Task: estimate the transition-state theory on optB88-vdW//r²SCAN+rVV10 (no better than guessing on published processes) result for the initial uptake of tris(tert-butoxy)(hydroxy)silane with no inhibitor on clean tungsten (110) versus OH-terminated amorphous SiO2 (4.1 OH/nm²) (10 Pa precursor partial pressure) (remark: r2SCAN+rVV10 missed its lab check on sticking probabilities; first steps on ideal surfaces, not a film's selectivity; one patch of a glass that a learned potential made; the limits are for a further step that takes 1 s or no time; the slab has a lower form; this approach missed its lab check on selectivity).
Answer: lower limit of log_10[R_uptake(W(110))/R_uptake(SiO2)] at 250 °C 0.0, lower limit of log_10[R_uptake(W(110))/R_uptake(SiO2)] at 350 °C 2.9, upper limit of log10(R_W(110)/R_SiO2) for uptake at 250 °C 3.9 and upper limit of log10(R_W(110)/R_SiO2) for uptake at 350 °C 4.6